Simulation summary

Task: estimate the PBEsol result for the band of the wag of BH2 bonded to two Si (one mode per cell) at the reacting site after the step BH3(g) → BH2* + H* (at neighbouring atoms of two dimers in one row (bare Si and bare Si)) on Si(001)-(2×1):H surface (termination intact outside the sites involved) (2.4 nm² cell) (remark: not checked against measurements; the product may have lower forms).
Answer: IR intensity per cell with the field normal to the surface 2.3 km/mol

Q: What does r²SCAN+rVV10 give for the band of the O-H stretch of hydrogen-bonded OH bonded to Si (one mode per cell) at the reacting site before the step O-MoCl4* + H2O → O-MoCl3(OH)* + HCl (earlier: MoCl5 binds at O-H and loses Cl as HCl) on α-cristobalite SiO2(101) slab bearing 4.9 single silanols (≡Si-OH) per square nanometer of surface (1.6 nm² cell) (remark: not checked against measurements)?
A: The IR intensity per cell with the field normal to the surface is 120 km/mol.

Task: estimate the r²SCAN+rVV10 result for the band of the symmetric C-H stretch of CH3 bonded to Al (one mode per cell) at the reacting site after the step AlMe2* → AlMe* + Me* (earlier: AlMe3 monomer dissociates at its bond to Me) on adsorbate-free amorphous InGaZnO4 (1.2 nm² cell) (remark: not checked against measurements; one small patch, and a learned potential made the glass; the product may have lower forms).
Answer: IR intensity per cell with the field normal to the surface 0.5 km/mol

Task: estimate the r²SCAN+rVV10 result for the band of the Hf-F stretch of F bonded to Hf and Mo (mixed with the skeletal bend at Mo bonded to five F and two O; Hf-O stretch of OH bonded to two Hf; the lower in wavenumber of 2 such; one mode per cell) at the reacting site before the step O-MoF5* + H2O → O-MoF4(OH)* + HF (earlier: MoF6 binds at O-H and loses F as HF) on hydroxylated m-HfO2(-111) with 2.3 terminal and 2.3 bridging OH groups per nm² (1.3 nm² cell) (remark: not checked against measurements; other bonds also changed, which the equation doesn't show; less sure, as it couples to atoms that were held).
Answer: IR intensity per cell with the field normal to the surface 3.4 km/mol

Task: estimate the rev-vdW-DF2 result for the band of the rock of CH3 bonded to N (the 2nd highest in wavenumber of 4 such; 2 modes per cell) at the reacting site after the step SiMe3(NMe2) → SiMe3* + NMe2* on clean (0001) facet of hexagonal La2O3 (1.2 nm² cell) (remark: not checked against measurements; the product may have lower forms).
Answer: IR intensity per cell with the field normal to the surface 4.3 km/mol

Q: What does r²SCAN+rVV10 give for the band of the rock of CH3 bonded to Si (the 3rd highest in wavenumber of 3 such; one mode per cell) at the reacting site after the step SiMe3(NMe2) → SiMe3* + NMe2* on clean β-Si3N4(0001) slab (1.5 nm² cell) (remark: not checked against measurements; the product may have lower forms)?
A: The IR intensity per cell with the field normal to the surface is 0.7 km/mol.

Q: What does rev-vdW-DF2 give for the band of the rock of CH2 bonded to C and S (mixed with the rock of CH3 bonded to C; one mode per cell) at the reacting site after the step EtSH → SEt* + H* (EtSH dissociates at a bond to H) on clean W(110) (1.1 nm² cell) (remark: not checked against measurements; the product may have lower forms)?
A: The IR intensity per cell with the field normal to the surface is 0.0 km/mol.

Task: estimate the r²SCAN+rVV10 result for the band of the Hf-N stretch of N bonded to two C and Hf (mixed with the N-C stretch of CH2 bonded to C and N; the lower in wavenumber of 2 such; one mode per cell) at the reacting site after the step Ge-H* + Hf(NEtMe)4 → Ge-Hf(NEtMe)3* + HNEtMe on 2×1-reconstructed (100) face of germanium with one hydrogen atom chemisorbed on every dimer atom (1.3 nm² cell) (remark: not checked against measurements; the product may have lower forms).
Answer: IR intensity per cell with the field normal to the surface 0.1 km/mol